Formula	Symmetry	System	Functional	Result	observed
ilmenite-type LiNbO3	R-3	-	HSE06, of the electrons alone, at long wavelengths	birefringence δ 0.349; refractive index (RI) 1.975	LiNbO3 (R3c): size of the birefringence = 0.09 (single crystal, at 589 nm), refractive index = 2.29 (at 633 nm, zero field)
hexagonal CaBi	P63/mmc, #194	-	r2SCAN+rVV10	E_f -0.9 eV per atom	-
tetragonal Nb3B2	P4/mbm, #127	-	r2SCAN+rVV10	E_f -0.7 eV per atom	-
triclinic Mg4TiN4	P-1, #2	-	HSE06	calculated Eg (direct) 2.90 eV	-
hexagonal LiCl	P63mc, #186	temperature: 300, grain: 20, mass of: Li, mass: 35.5	Boltzmann equation in r2SCAN+rVV10, with Li's mass set to 35.5	average frequency-normalised phonon broadening at 300 K from Boltzmann transport in r2SCAN with a modified mass for one element 2.65 %	-
delta-WN	P-6m2	wavelength: 532, thickness: 10	PBEsol	b* value 23; C* 24; integrated solar absorptance A_sol of an optically flat surface 27 %; T_vis (daylight, 10 nm thick film) 51 %; width of the energy window where the principal components of Re ε differ in sign 0.00 eV; ΔR between polarizations at 532 nm 34 points	-
rhombohedral Ti4MoC5	R-3m, #166	-	r2SCAN	magnetic moment per atom 0.0 μB/atom	-
trigonal Sr4Nb2O9	P-3c1, #165	-	HSE06	calculated Eg (direct) 5.44 eV	-
orthorhombic Ti4SiC2	Cmcm, #63	-	r2SCAN	modulus of rigidity 123 GPa; elastic modulus 304 GPa	-
ScNi2Ge	Fm-3m	-	r2SCAN	density ρ 7.34 g/cm3; formation energy ΔEcp relative to the most competing phases 120 meV per atom; cohesive energy 4.83 eV per atom; DOS(EF) 0.54 per eV per atom	-
Ta2Se3	P21/m	(10-1) surface	r2SCAN+rVV10	work function φ 4.6 eV	-
tetragonal ThAsSe	P4/nmm, #129	-	r2SCAN	width of the energy window where the principal components of Re ε differ in sign 1.10 eV; C* 10; CIELAB lightness 58.2; a* value 3; b* value -9; minimum plasma energy over polarizations 1.16 eV	-